Simulation summary

Ta15Ru [Pm-3m] | r2SCAN meta-GGA | lattice constant a 6.567 Å
CsCl-type YIn, hafnium at the yttrium position, 1/16 substitution | DFT (PBEsol) | density of states within about 0.4 eV of the Fermi level 0.616 states/eV per atom
congolite (Fe-Cl boracite) | B1WC | theoretical gap between filled and empty levels 3.110 eV | largest spin moment on one atom 3.666 μB
Ga3Al5N7As [Cm] | HSE06 hybrid DFT | density of states within about 0.4 eV of the Fermi level 0.016 states/eV per atom
Sc3S2 [R-3m] | r2SCAN meta-GGA | density of states within about 0.2 eV of the Fermi level 0.854 states/eV per atom
CsCl-type PdCu, silicon at the copper position, doped with 12.5% silicon | r2SCAN meta-GGA | density of states within about 0.4 eV of the Fermi level 0.275 states/eV per atom
Sc4N2Se3 [C2/m], Ge substituting for N, 1 in 6 | r2SCAN meta-GGA | lattice constant a 12.75 Å | lattice constant b 3.682 Å | lattice constant c 9.477 Å | mean distance from the doped site to its 4 nearest neighbours 2.629 Å | change in volume per atom 4.920 %
Mg2WPd9 [P4/mmm], aluminum at the magnesium position, 1/8 substitution | DFT (PBEsol) | substitution energy -0.74 eV